First-principles data

Crystal  Space group  System  Theory  Remark  Result
cubic ordered Ga₀.₈₇₅Al₀.₁₂₅As  F-43m  Cu-for-Ga substitution, an ordered alloy, on the 4a site with 4 As neighbours at a mean 2.46 Å  DD-RSH-CAM  may be too deep; this method missed its lab check on levels  emission bandwidth at 300 K for hole capture by a center of charge -2 0.23 eV
sphalerite (zinc monosulfide)  -  Re-for-Zn substitution  DD-RSH-CAM  -  full width at half maximum of the emission band at 300 K for electron capture at charge +2 0.32 eV
CaF2  Fm-3m  Er on Ca's site  HSE06  this method missed its lab check on levels  emission bandwidth at 300 K for hole capture by a center of charge 0 0.82 eV
cubic ordered Ga₀.₇₅Al₀.₂₅P  P-43m  Rh-for-Al substitution, an ordered alloy  HSE06  a lower state may be missing; a charge may not be stable  full width at half maximum of the emission band at 300 K for electron capture at charge +1 0.27 eV
rhombohedral aluminium trifluoride  -  Pb-for-Al substitution  DD-RSH-CAM  this method missed its lab check on levels  emission bandwidth at 300 K for hole capture by a center of charge 0 1.02 eV
luzonite-type Ga₀.₇₅Al₀.₂₅As  -  Mo-for-Ga substitution, an ordered alloy  DD-RSH-CAM  -  full width at half maximum of the emission band at 300 K for electron capture at charge +1 0.25 eV
B-ditantalum pentoxide  -  Fe-for-Ta substitution  DD-RSH-CAM  this method missed its lab check on levels  full width at half maximum of the emission band at 300 K for electron capture at charge -1 0.81 eV
cubic ordered Mg₀.₂₅Zn₀.₇₅Se  P-43m  interstitial Ru atom, an ordered alloy  DD-RSH-CAM  a lower state may be missing; this method missed its lab check on levels  emission bandwidth at 300 K for hole capture by a center of charge 0 0.32 eV
tetragonal Zn₂SnO₄ (dizinc stannate)  P4₁22  W-for-Zn substitution, on the 4a site with 6 O neighbours at a mean 2.13 Å  HSE06  a lower state may be missing  full width at half maximum of the emission band at 300 K for electron capture at charge +4 0.64 eV
InAl3As4  P-43m  W on In's site, an ordered alloy  DD-RSH-CAM  -  emission bandwidth at 300 K for hole capture by a center of charge 0 0.25 eV
ferroelectric orthorhombic hafnium(IV) oxide  -  interstitial Mn atom  HSE06  a lower state may be missing; this method missed its lab check on levels  full width at half maximum of the emission band at 300 K for electron capture at charge +3 0.86 eV
cubic ordered Mg₀.₁₂₅Zn₀.₈₇₅Se  F-43m  Sb-for-Mg substitution, an ordered alloy  HSE06  -  full width at half maximum of the emission band at 300 K for electron capture at charge +2 0.36 eV